monoclinic ZrO2 [P21/c], germanium–silicon complex (Ge_Zr–Si_Zr), charge -1, spin 1/2, about C1 symmetry, nucleus: Si with 4 O at 1.65 to 1.71 Å, part of the defect, 3.95 Å from the atom with the most spin
functional: PBEsol on HSE06 geometries
remark: this charge is never the stable one
net unpaired spin inside the atomic Voronoi polyhedron: 0.002 electrons

monoclinic HfO2 [P21/c], niobium–fluorine complex (Nb_Hf–F_i), charge +1, spin 1/2, about C1 symmetry, nucleus: Hf with 7 O at 2.05 to 2.26 Å, 3.01 Å from the atom with the most spin
functional: PBEsol on HSE06 geometries
net unpaired spin inside the atomic Voronoi polyhedron: -0.005 electrons

diamond cubic Si [Fd-3m], Au on Si's site next to In on Si's site, charge 0, spin 1, about C3v symmetry, nucleus: Si with 4 Si at 2.35 to 2.36 Å, 5.93 Å from the atom with the most spin, mean of 6 alike
functional: r2SCAN on HSE06 geometries
remark: the ground state is unsure
net unpaired spin inside the atomic Voronoi polyhedron: 0.030 electrons

4H-SiC [P63mc], gallium–oxygen complex (Ga_Si–O_i), 4H polytype, charge 0, spin 1/2, on the quasi-cubic site of Si, about Cs symmetry, nucleus: Si with 1 O at 1.65 Å and 3 C at 1.84 to 1.85 Å, 2.63 Å from the atom with the most spin
functional: HSE
net unpaired spin inside the atomic Voronoi polyhedron: 0.015 electrons
integrated s spin density inside the atomic PAW sphere: 0.006 electrons
net p-electron spin within the atom's projector augmented-wave sphere: 0.009 electrons
integrated d spin density inside the atomic PAW sphere: 0.004 electrons

bixbyite Y2O3, aluminum–nitrogen complex (Al_Y–N_O), charge +2, spin 1/2, on the Y site with 6 O at a mean 2.28 Å, about C1 symmetry, nucleus: Y with 6 O at 2.19 to 2.44 Å, 3.35 Å from the atom with the most spin
functional: PBEsol on HSE06 geometries
net unpaired spin inside the atomic Voronoi polyhedron: 0.008 electrons

HfZrO4 [Pc], fluorine–scandium complex (F_O–Sc_Hf), polar orthorhombic phase, Hf and Zr in alternate (001) planes, charge +1, spin 1/2, on the O site with 2 Hf and 1 Zr at a mean 2.11 Å, about C1 symmetry, nucleus: F with 1 Sc at 2.15 Å, 1 Hf at 2.26 Å and 1 Zr at 2.27 Å, part of the defect, 2.95 Å from the atom with the most spin
functional: PBEsol on HSE06 geometries
remark: a lower, rearranged state exists
net unpaired spin inside the atomic Voronoi polyhedron: 0.000 electrons

hexagonal La2O3, silicon–vacancy complex (Si_La–V_La), charge -1, spin 1/2, about C1 symmetry, nucleus: La with 7 O at 2.35 to 2.67 Å, 2.49 Å from the atom with the most spin, mean of 2 alike
functional: r2SCAN on HSE06 geometries
remark: this charge is never the stable one
net unpaired spin inside the atomic Voronoi polyhedron: -0.008 electrons

GaP, oxygen–zinc complex (O_P–Zn_Ga), charge -1, spin 1/2, about Cs symmetry, nucleus: P with 4 Ga at 2.35 to 2.39 Å, 2.39 Å from the atom with the most spin
functional: PBEsol on HSE06 geometries
remark: this charge is never the stable one
net unpaired spin inside the atomic Voronoi polyhedron: 0.052 electrons

GaAs, silicon–zinc complex (Si_As–Zn_Ga), charge -1, spin 1/2, about C3v symmetry, nucleus: As with 4 Ga at 2.45 to 2.48 Å, 3.95 Å from the atom with the most spin, mean of 3 alike
functional: HSE
net unpaired spin inside the atomic Voronoi polyhedron: 0.041 electrons
integrated s spin density inside the atomic PAW sphere: 0.002 electrons
net p-electron spin within the atom's projector augmented-wave sphere: 0.023 electrons